- Si(NH2)2F-NHSiH3 + HF reaction in water (Si–N bond breaking, silicon nitride cluster model), 1 further explicit water, etchant at 1 mol/L, associative path: ωB97M-V/SMD//B3LYP-D4 (remark: this method missed its lab check) relative electronic energy of the pre-reactive complex (separated reactants set to zero) -29.0 kJ/mol, electronic energy of the first transition state (Si-F bond formation) relative to the separated reactants -18.4 kJ/mol, electronic energy of formation of the first intermediate (adduct) from the isolated reactants -117.1 kJ/mol, ΔE_elec of transition state TS2 (2-fold H transfer) vs. separated reactants -26.8 kJ/mol, electronic energy ΔE of intermediate 2 (adduct) referenced to the free reactants -78.5 kJ/mol, electronic energy of the silicon–nitrogen bond cleavage transition state (TS3) referenced to the infinitely separated reactants -61.0 kJ/mol
- the reactant complex of the gas-phase oxidative addition RhCp + H2O → RhHCp(OH), triplet: PBE0-D3(BJ)//ωB97X-D3(BJ) (remark: not checked against measurements) relative enthalpy ΔH at 298 K (isolated reactants taken as zero) -55.1 kJ/mol
- HfO2 with the monoclinic P21/c structure, Sm acceptors on 12.5% of the cation sublattice, O-site vacancies (3.12%) providing charge compensation, stress-free, one quasi-random Hf28Sm4O62 cell: DFT-HSE06 tr(ε^S)/3 (static, relative) 17.3, minimum principal value of the static relative permittivity tensor at fixed strain 15.1, intermediate principal static dielectric constant at constant strain 17.6, ε_max^S (static, largest principal value) 19.2
- •Si≡Si_3 centre near the interface of Si(001)/SiO2/HfO2, 0.6 Å into the Si from interface 4, the lower (001) face of Si against SiO2, total charge 0, reaction: Si-H + H2O → Si-OH + H2: HISS (remark: one path at one site in one model; an end point may not be fully relaxed; the path dips below its start; not checked against measurements) initial-state energy relative to the isolated neutral passivated site and gas-phase H2O 0.38 eV
- N_O defect in a-In-Ga-Zn-O with a cation ratio of In:Ga:Zn = 3:2:1, at an O site originally bonded to Ga at 1.97 Å, In at 2.12 Å, In at 2.19 Å, In at 2.22 Å: DD-PBE0 (remark: a learned potential made the glass; not checked against measurements, and a related check on crystals missed; one site in one model) (1−/1+) thermodynamic transition level below the conduction band edge 1.21 eV, (1−/1+) thermodynamic transition level above the valence band edge 2.03 eV
- an O vacancy near the interface of Hf0.5Zr0.5O2/SiO2 on Si(001), 3.7 Å into the amorphous Hf0.5Zr0.5O2 from interface 3, the second interface of SiO2 with Hf0.5Zr0.5O2, at a site bonded to 2 Hf + 1 Zr, Fermi level at the VBM of Si, against O2 molecules: HISS (remark: one site in one model; not checked against measurements) E_form(q = 0) 6.60 eV
- Be [P63/mmc], coherent twin boundary on (10-11): DFT-r2SCAN (remark: not checked against measurements) fault energy per unit area 460 mJ/m²
- HfO2 (amorphous), reaction Hf-O + H2 → Hf-H + H-O of one molecule with one Hf-O bond, at the bond with the lowest transition state found: rev-vdW-DF2 on r2SCAN+rVV10 geometries (remark: barely checked against measurements; a learned potential made the glass; probably about 0.2 eV too low, to judge by coupled cluster on molecules; the search is unsure in glasses with a metal; the attacked bond doesn't fully break; a higher saddle may lie on the way) activation energy Ea from the lowest-energy pre-reaction state at the bond 0.67 eV
- a-In–Ga–Zn–O with cation ratio In:Ga:Zn = 2:1:1, 12 non-hydroxyl O atoms (those within 4 Å of the defect) at interstitial H (charge -1; as a hydroxyl; nearest metals In at 2.8 Å, In at 2.8 Å, In at 2.9 Å, In at 3.0 Å and In at 3.1 Å): DFT-r2SCAN (remark: not checked against measurements; a learned potential made the glass; it may ionize in a larger cell; metals trap two of the electrons, and in HSE06 such forms are almost never as stable as charge +1; includes a lasting rearrangement of the glass; without the cell's charged background, about 0.2 eV higher per unit of positive charge) mean O 1s binding energy shift in the initial-state approximation, relative to the same atoms without the defect -0.04 eV
- a-SiO2 with Si-CH3 species at an areal density of 4.1 nm⁻², etch step (*O)3Si(CH3) + HF(g) + HF(g) → (*O)3SiF + CH4(g) + HF(g) (HF replacing CH3, with a second HF as the proton's relay), at the Si that starts bonded to O at 1.61, O at 1.64, O at 1.66 and C at 1.84 Å, whose 1.84 Å bond breaks, 1.45 nm² cell: rev-vdW-DF2//r2SCAN+rVV10 (remark: not checked against measurements; one patch of a glass that a learned potential made; one site of one small amorphous model) coadsorption energy E_coads of both reactant molecules (negative = bound) -0.92 eV
- Si–O bond cleavage in Si(OSiH3)2(OH)-OSiH3 (SiO2 cluster model) by OH⁻ and N(CH3)4⁺ in aqueous solution, 3 further explicit waters, etchant at 1 mol/L, its parts already together, associative path: LC-ωPBE-D3(BJ)/SMD//B3LYP-D4 (remark: this method missed its lab check) effective activation Gibbs energy at 25 °C (maximum rise above the lowest preceding minimum, reactants included) 66.2 kJ/mol, log10 of the Eyring rate constant per bond (s⁻¹) at 25 °C and 1 M preassociated etchant 1.2
- bare TiN(100), ordered monolayer of the phosphonic acid C12H27O3P (R-PO(OH)2 → RPO3* + H2, R = dodecyl), 4.48 molecules per nm², 2 per cell: BEEF-vdW on rev-vdW-DF2 geometries (remark: this kind of calculation missed its lab check; such changes were mostly too negative) ΔWF upon coating 1.97 eV
- reaction 2 RhAl(s) + RhF6(g) → 2 AlF3(s) + 3 Rh(s): rev-vdW-DF2 (remark: this method missed its lab check, putting depositions too far uphill) ΔEel for the reaction -16.15 eV, reaction free energy at 200 °C with each gas at 1 bar -14.95 eV, reaction free energy at 300 °C with each gas at 1 bar -14.73 eV, reaction free energy at 400 °C with each gas at 1 bar -14.50 eV
- isolated Al adatom on Al(111) biaxially stretched by 1.5%: r2SCAN+rVV10 nearest-neighbour distance to Al at the preferred adsorption site 2.64 angstrom, vertical adatom height in the most favourable adsorption site, referenced to the clean surface's outermost atom 1.96 angstrom, atoms-in-molecules (AIM) charge at the lowest-energy site 0.16 e, abs(μ_spin) on the adatom (Hirshfeld, lowest site) 0.00 Bohr magnetons, hcp−fcc hollow-site energy difference -0.047 eV
- dissociation of SiCl2N(C(CH3)(NCH(CH3)2))(CH(CH3)2)* into SiClN(C(CH3)(NCH(CH3)2))(CH(CH3)2)* and Cl* on the Si-terminated NiSi2(111) surface: harmonic transition-state theory on r2SCAN+rVV10//rev-vdW-DF2 (remark: the same calculation in rev-vdW-DF2 missed its lab check on barriers) log10 k_fwd (s⁻¹) at 200 °C 8.2, log10 k_fwd (s⁻¹) at 300 °C 8.9, log10 k_fwd (s⁻¹) at 400 °C 9.3, log10 of the reverse rate constant in s⁻¹ at 300 °C, per site at unit coverages 5.4
- gas-phase reaction Zr(OMe)3(OtBu) → Zr(OMe)3 + OtBu: CCSD(T)//PBE0-D3(BJ) (remark: not checked against measurements) bond dissociation energy at 298 K (as an enthalpy) 486.3 kJ/mol
- one K atom on a free-standing h-BN sheet, one layer thick, with a 21.8° grain boundary built from 5-7 dislocation cores with N-N bonds, at its deepest site: r2SCAN+rVV10 atom height above the monolayer mid-plane -2.59 angstrom, Bader charge on the K atom 0.89 e, atomic moment of potassium by Hirshfeld analysis 0.00 Bohr magnetons, net spin moment 1 Bohr magnetons, minimum K–N separation 2.58 angstrom
- the aqueous cleavage of the Si-N bond of Si(NHSiH3)2(OH)-NHSiH3 (a cluster model of silicon nitride) by HF2⁻ with NH4⁺, 3 further explicit waters, etchant at 1 mol/L, its parts already together, associative path: ωB97M-V/C-PCM//B3LYP-D4 (remark: this method missed its lab check) Gibbs energy change ΔG for forming the prereaction complex from the separated reactants at 25 °C 40.6 kJ/mol, free energy of the Si–F bond-forming transition state TS1 relative to the isolated reactants at 25 °C 65.2 kJ/mol, relative Gibbs energy of the intermediate adduct (25 °C, separated reactants taken as zero) 9.6 kJ/mol, Gibbs free energy change ΔG on going from the separated reactants to the second TS (Si–N scission) at 25 °C 9.8 kJ/mol, free energy of the product complex with respect to the isolated reactants at 25 °C -33.2 kJ/mol
- wurtzite-type AlN with zinc substituted on 16.7% and hafnium on 16.7% of the cation sites, (0001) film at -3% biaxial strain, one quasi-random Al32Zn8Hf8N48 cell: DFT-PBEsol (remark: not checked against measurements) a-axis lattice constant 3.122 angstrom, c-axis lattice constant 5.194 angstrom
- pristine (010) facet of Pnma NiSi (smallest lattice constant b), surface Ni atom (bonded to 4 Si, and to C and Al of the adsorbate; 0.2 Å above the adsorbate-free surface's top heavy atom) beside reacted AlEt3 (split into C4H10Al (on Ni) and C2H5 (on Si)), coverage 0.89 per nm²: RPBE ΔSCF on r2SCAN+rVV10 geometries (remark: its lab check passed, but had no case like this; the thin slab distorts; the surface is metastable, as it has a lower form; its calibration, in a metal, may not carry over; other products may be lower) Ni 2p3/2 binding energy (referenced to the Fermi level, calibrated to one measured line) 853.17 eV
- an isolated pair of neutral Si and Ga atoms, lowest electronic state found, spin-unrestricted: scalar-relativistic r2SCAN net unpaired electron count at an internuclear distance of 1.1 Å 1, net unpaired electron count at an internuclear distance of 1.2 Å 1, net unpaired electron count at an internuclear distance of 1.3 Å 1, net unpaired electron count at an internuclear distance of 1.4 Å 1, net unpaired electron count at an internuclear distance of 1.5 Å 1, net unpaired electron count at an internuclear distance of 1.6 Å 1
- reactant complex of the gas-phase protolysis TiCpCl3 + HCOOH → Ti(HCOO)CpCl2 + HCl, singlet: ωB97X-D3(BJ) entropy difference ΔS vs. free reactants (298 K, 1 bar) -162.5 J/(mol K), Hirshfeld charge of the first reactant fragment 0.02 e
- one NH3 molecule on free-standing monolayer h-BN with a triangular nine-atom hole (six B and three N) whose 9 rim atoms each carry one H: rev-vdW-DF2 on r2SCAN+rVV10 geometries (remark: r2SCAN+rVV10 missed its lab check on the few such cases measured; partly strain, at r2SCAN+rVV10's lattice constant; only a gas that has settled in a well meets a barrier) permeation transition-state energy relative to the gas phase -0.186 eV
- the gas-phase dissociative electron attachment e⁻ + SiH3(CH2SiMe3) → SiH3⁻ + CH2SiMe3: B2GP-PLYP-D3(BJ)//ωB97X-D3(BJ) (remark: not checked against measurements) Eth (thermochemical, 0 K) 2.46 eV
- gas-phase reaction Ti(NMe2)4 + NH3 → Ti(NH2)(NMe2)3 + HNMe2: ωB97M(2)//PBE0-D3(BJ) (remark: not checked against measurements) ΔH_rxn at 298 K 14.4 kJ/mol
- gas-phase reaction [GaCl2(OH)]2 → 2 GaCl2(OH): CCSD(T)//PBE0-D3(BJ) (remark: not checked against measurements) enthalpy of dissociation at 298 K 203.8 kJ/mol
- A15 Nb3Al [Pm-3n], r2SCAN structure: LAK (remark: the lattice has imaginary phonons at 295 K in one or more functionals) ballistic-limit conductance per cross-sectional area, current crossing the (001) plane 0.956 ×10¹⁵ S/m², ballistic-limit conductance per cross-sectional area, current crossing the (110) plane 1.02 ×10¹⁵ S/m², ballistic-limit conductance per cross-sectional area, current crossing the (111) plane 1.05 ×10¹⁵ S/m²
- H-containing amorphous SiOCN (11 at.% H, simulated as Si40O40N18C10H14), one H2O molecule, at one cell's bottleneck, in a ring of 8 Si, 1 C, 2 N and 5 O atoms, centred 2.09 Å from the nearest atom of the undisturbed glass, closest contact H to O 1.72 Å: transition-state theory on r2SCAN+rVV10 (remark: not checked against measurements; the glass is a bond-switching model; may hold only below about 10^1 Pa; for the intact gas, which may also react with the glass; uncertain by an order of magnitude or more; a real film may be far more permeable) log_10 of the 25 °C dilute-gas permeability through that cell, expressed in mol s⁻¹ m⁻¹ Pa⁻¹ -13.9
- β-silicon nitride, B_Si–C_N pair, charge -1, spin 1/2, on the N site with 3 Si at a mean 1.73 Å, about Cs symmetry, nucleus: Si with 4 N at 1.71 to 1.75 Å, 4.1 Å from the atom with the most spin, mean of 2 alike: DFT-HSE06 (remark: the isotropic part lacks core polarization) ²⁹Si isotropic hyperfine coupling constant -2.55 MHz, anisotropic HF interaction constant b for ²⁹Si (defined by A∥ = a + 2b) -0.45 MHz
- 3C-silicon carbide [F-43m], Al_Si, charge -1, no free-carrier scattering, 1e20 defects/cm³: HSE06 (partly with r2SCAN force constants) + T-matrix and Boltzmann transport (remark: the same calculation in r2SCAN missed its lab check on dopants that give free carriers; the defect's scattering is probably a little low) LTC at 300 K with the defect modelled solely by changes in interatomic force constants 454 W/(m·K)
- Ir(111)-(2×2) with 0.25 ML of O in fcc sites, surface O atom (bonded to 3 Ir, and to Hf of the adsorbate; 0.2 Å above the adsorbate-free surface's top heavy atom) beside intact adsorbed HfCp(NMe2)3, coverage 0.98 per nm²: r2SCAN+rVV10 smallest bond length d(O–Ir) 2.13 angstrom, d_max(O–Ir) 2.17 angstrom, substrate–adsorbate bond distance d(O–Hf) 2.25 angstrom
- a-In–Ga–Zn–O with cation ratio In:Ga:Zn = 1:1:2, O atom (bonded to 1 In, 2 Ga and 1 Zn; to 1 In and 2 Ga without the defect; 3.40 Å from the defect) at an O vacancy holding one H (charge -1; as H on metal; the missing O was bonded to 1 In, 1 Ga and 2 Zn; nearest metals Zn at 2.1 Å, In at 2.3 Å, Zn at 2.3 Å, Ga at 2.5 Å and Ga at 3.4 Å): LAK on r2SCAN geometries (remark: such values missed their lab check; a learned potential made the glass; metals trap two of the electrons, and in HSE06 such forms are almost never as stable as charge +1; includes a lasting rearrangement of the glass) ¹⁷O C_Q 1.77 MHz